Computed values

## bond scission in Mo(PF3)3* to give Mo(PF3)2* and PF3* on a β-Mo2N(001) slab terminated by Mo and N atoms
harmonic transition-state theory on rev-vdW-DF2 results
remark: this method missed its lab check on barriers; an earlier saddle may be higher; further bonds break past the saddle
log10 of the forward rate constant in s⁻¹ at 200 °C: 9.2
log10 of the forward rate constant in s⁻¹ at 300 °C: 9.8
log10 of the forward rate constant in s⁻¹ at 400 °C: 10.2
300 °C reverse rate constant per site at unit coverages, log10(k/s⁻¹): 9.0

## H-terminated Ge(100)-(2×1) with one H per dimer atom, reaction Ge-H* + AlMe2(OiPr) → Ge-Me* + AlHMe(OiPr) (ligand's swap with surface hydrogen), 1.28 nm² supercell
transition-state theory on HSE06-D3(BJ)//r²SCAN+rVV10 results
remark: not checked against measurements
log10 of the rate coefficient in s⁻¹ for crossing the barrier out of the adsorbed state at 100 °C: -3.5
log10 of the rate coefficient in s⁻¹ for crossing the barrier out of the adsorbed state at 200 °C: -0.3
log10 of the rate coefficient in s⁻¹ for crossing the barrier out of the adsorbed state at 300 °C: 1.8
log10 of the rate coefficient in s⁻¹ for crossing the barrier out of the adsorbed state at 400 °C: 3.3

## reaction Ni(EtCp)2* + H* → Ni(EtCp)* + EtCpH* on Al-terminated NiAl(100), EtCpH: 1-ethylcyclopentadiene
rev-vdW-DF2 results
remark: this method puts whole depositions too far uphill
surface reaction energy ΔE, each adsorbate in its own cell: -3.38 eV

## hydroxylated α-Al2O3(0001) (15.3 bridging OH nm⁻²), reaction O-H* + Si(NCO)4 → O-Si(NCO)3* + HNCO (first ligand exchange), cell area 1.37 nm²
r²SCAN+rVV10 results
top of the slab's occupied states referenced to vacuum before the step: -5.57 eV
slab LUMO energy relative to vacuum before the reaction step: -0.60 eV
highest occupied level of the slab relative to the vacuum level after the reaction and removal of any gaseous product: -6.33 eV
vacuum-aligned lowest empty level of the slab after reaction and purge of any gaseous product: -1.40 eV

## Si vacancy with added H near the interface of SiO2 on Si0.75Ge0.25(001) strained to Si, within Si0.75Ge0.25, 3.5 Å from interface no. 1
HISS results
remark: one site in one model; a nearby site is lower; a lower state of another sort isn't counted; includes a wider rearrangement of the stack; the defect moves or rebonds away from this site; not checked against measurements
ΔE_rxn for passivation at E_F = (E_C + E_V)/2 of Si0.75Ge0.25 (molecular H2 reservoir, negative = exothermic): -1.58 eV

## Si-doped Σ7 (111) twist grain boundary in fcc Cu, 0.86 solute atoms/nm²
PBEsol results
remark: the same calculation in r2SCAN missed its lab check
segregation energy at the most stable site, relative to the most stable site in bulk Cu (negative = bound): -0.12 eV

## polar Pca2₁ phase of HfO2 with 12.5 cat.% Sc and 6.25 cat.% W, cell and ions relaxed to zero stress, single Hf26Sc4W2O64 SQS cell
HSE06 results
remark: not checked against measurements
arithmetic mean of the Voigt and Reuss bulk moduli: 183 GPa
modulus of rigidity (Hill average): 104 GPa

## Si3H8* → SiH3SiHSiH3* + H* on Ru/Si-terminated RuSi(110) (CsCl-type) with 14.4 Si per nm² already adsorbed, supercell area of 0.97 nm²
r²SCAN+rVV10//rev-vdW-DF2 results
remark: the same calculation in rev-vdW-DF2 missed its lab check on clean surfaces' barriers; the surface itself rearranges; the clean surface was searched harder than the layer; it binds differently on the clean surface
ΔE_a,app (covered − clean), with gas-phase reference states: 3.71 eV